First-principles data

Within r2SCAN meta-GGA, the Mo-Ti pair (Mo on Cu's site and Ti on Cu's site) in copper [Fm-3m] (periodic simulation cell of 108 sites) (remark: not checked against measurements; the interaction reaches far, so further shells and periodic images may matter; only an order of magnitude, with no vibrational entropy) is found to have a common logarithm of the equilibrium pair formation constant at 100 °C (pairs over the product of unbound solutes, each normalised per host atom, at infinite dilution) of 7.5 and a common logarithm of the equilibrium pair formation constant at 400 °C (pairs over the product of unbound solutes, each normalised per host atom, at infinite dilution) of 4.6. The W-O pair (W on Ru's site and interstitial O) in ruthenium [P63/mmc] (periodic simulation cell of 96 sites) was studied in RPBE on rescaled r2SCAN geometries (remark: not checked against measurements; the interaction reaches far, so further shells and periodic images may matter; only an order of magnitude, with no vibrational entropy), where its common logarithm of the equilibrium pair formation constant at 100 °C (pairs over the product of unbound solutes, each normalised per host atom, at infinite dilution) equals 5.3 and its common logarithm of the equilibrium pair formation constant at 400 °C (pairs over the product of unbound solutes, each normalised per host atom, at infinite dilution) equals 3.2.